Calculated properties

process TaF(g) + e⁻ → Ta⁺(g) + F(g) + 2e⁻ by PBE0-D3(BJ)//ωB97X-D3(BJ) (remark: not checked against measurements; an atom's spin-orbit lowering may be too small) → reaction threshold energy from thermochemistry at 0 K 13.27 eV
the gas-phase dissociative ionization e⁻ + TiF(OH)3 → Ti(OH)3 + F⁺ + 2 e⁻ by ωB97M-V//ωB97X-D3(BJ) (remark: not checked against measurements) → reaction threshold energy from thermochemistry at 0 K 23.08 eV
gas-phase dissociative electron attachment e⁻ + MeN=CH2 → CH3NCH + H⁻, parent molecule: N-methylmethanimine by B2GP-PLYP-D3(BJ)//ωB97X-D3(BJ) (remark: not checked against measurements) → reaction threshold energy from thermochemistry at 0 K 3.50 eV
the gas-phase dissociative ionization e⁻ + SnMeI2 → SnMeI + I⁺ + 2 e⁻ by PBE0-D3(BJ)//ωB97X-D3(BJ) (remark: not checked against measurements) → reaction threshold energy from thermochemistry at 0 K 11.92 eV
gas-phase dissociative ionization e⁻ + SiMe(NH2)2 → SiMe(NH2)⁺ + NH2 + 2 e⁻ by CCSD(T)//ωB97X-D3(BJ) (remark: not checked against measurements) → reaction threshold energy from thermochemistry at 0 K 10.73 eV
gas-phase dissociative electron attachment e⁻ + SnMe(OH) → SnMe⁻ + OH by r²SCAN-D4//ωB97X-D3(BJ) (remark: not checked against measurements) → reaction threshold energy from thermochemistry at 0 K 2.84 eV
dissociative electron attachment to gas-phase ZrCl3 yielding ZrCl2⁻ + Cl by ωB97M-V//ωB97X-D3(BJ) (remark: not checked against measurements) → reaction threshold energy from thermochemistry at 0 K 3.72 eV
GeH2 + O⁺ + 2e⁻ channel in the electron ionization of gas-phase Ge(O)H2 by r²SCAN-D4//ωB97X-D3(BJ) (remark: not checked against measurements) → reaction threshold energy from thermochemistry at 0 K 18.39 eV
gas-phase dissociative electron attachment e⁻ + PtMe3 → PtMe2⁻ + CH3 by CCSD(T)//ωB97X-D3(BJ) (remark: not checked against measurements) → reaction threshold energy from thermochemistry at 0 K 0.28 eV
the gas-phase dissociative electron attachment e⁻ + InCl(NH3) → In(NH3)⁻ (as loosely held pieces) + Cl by B2GP-PLYP-D3(BJ)//ωB97X-D3(BJ) (remark: not checked against measurements) → reaction threshold energy from thermochemistry at 0 K 4.46 eV
gas-phase dissociative electron attachment e⁻ + Me2S2 → CH3SSCH2⁻ + H, parent molecule: dimethyl disulfide by r²SCAN-D4//ωB97X-D3(BJ) (remark: not checked against measurements) → reaction threshold energy from thermochemistry at 0 K 2.31 eV
F⁺ + Sc + 2e⁻ channel in the electron ionization of gas-phase ScF by PBE0-D3(BJ)//ωB97X-D3(BJ) (remark: not checked against measurements) → reaction threshold energy from thermochemistry at 0 K 23.58 eV
gas-phase ion-pair formation e⁻ + i-C4H10 → iPr⁺ + CH3⁻ + e⁻, parent molecule: isobutane by r²SCAN-D4//ωB97X-D3(BJ) (remark: not checked against measurements) → reaction threshold energy from thermochemistry at 0 K 10.83 eV
electron-induced cleavage of a free LaCl2(SH) molecule into neutral LaCl2, the SH⁺ fragment ion and 2 outgoing electrons by B2GP-PLYP-D3(BJ)//ωB97X-D3(BJ) (remark: not checked against measurements) → reaction threshold energy from thermochemistry at 0 K 14.23 eV
gas-phase dissociative ionization e⁻ + GaH(NMe2) → Ga(NMe2)⁺ + H + 2 e⁻ by r²SCAN-D4//ωB97X-D3(BJ) (remark: not checked against measurements) → reaction threshold energy from thermochemistry at 0 K 8.78 eV
the gas-phase dissociative electron attachment e⁻ + TaCl4(NEtMe) → TaCl4 + NEtMe⁻ by PBE0-D3(BJ)//ωB97X-D3(BJ) (remark: not checked against measurements) → reaction threshold energy from thermochemistry at 0 K 2.69 eV
gas-phase dissociative ionization e⁻ + HfEt(NMe2)3 → HfEt(NMe2)2⁺ (rearranged) + NMe2 + 2 e⁻ by r²SCAN-D4//ωB97X-D3(BJ) (remark: not checked against measurements) → reaction threshold energy from thermochemistry at 0 K 9.28 eV
gas-phase dissociative electron attachment e⁻ + ZrCl2(OiPr) → ZrCl2 + OiPr⁻ by r²SCAN-D4//ωB97X-D3(BJ) (remark: not checked against measurements) → reaction threshold energy from thermochemistry at 0 K 3.52 eV
gas-phase dissociative electron attachment e⁻ + Ge(OMe)3 → Ge(OMe)2⁻ + OCH3 by B2GP-PLYP-D3(BJ)//ωB97X-D3(BJ) (remark: not checked against measurements) → reaction threshold energy from thermochemistry at 0 K 1.35 eV
AlH2(CO) + H⁺ + 2e⁻ channel in the electron ionization of gas-phase AlH3(CO) by B2GP-PLYP-D3(BJ)//ωB97X-D3(BJ) (remark: not checked against measurements) → reaction threshold energy from thermochemistry at 0 K 16.73 eV
gas-phase ion-pair formation e⁻ + GeCl3(OiPr) → GeCl3⁻ + OiPr⁺ (rearranged) + e⁻ by r²SCAN-D4//ωB97X-D3(BJ) (remark: not checked against measurements) → reaction threshold energy from thermochemistry at 0 K 5.42 eV
gas-phase dissociative ionization e⁻ + PdCp → Pd⁺ + Cp + 2 e⁻ by ωB97M-V//ωB97X-D3(BJ) (remark: not checked against measurements; a structure keeps a stray imaginary mode) → reaction threshold energy from thermochemistry at 0 K 10.00 eV
electron-impact ion-pair formation from gas-phase CuCl(N2) producing CuCl⁻ and N2⁺ by B2GP-PLYP-D3(BJ)//ωB97X-D3(BJ) (remark: not checked against measurements) → reaction threshold energy from thermochemistry at 0 K 15.41 eV
gas-phase DEA pathway of VO(NH2) with VO⁻ as the ionic fragment and NH2 as the neutral fragment by PBE0-D3(BJ)//ωB97X-D3(BJ) (remark: not checked against measurements) → reaction threshold energy from thermochemistry at 0 K 2.23 eV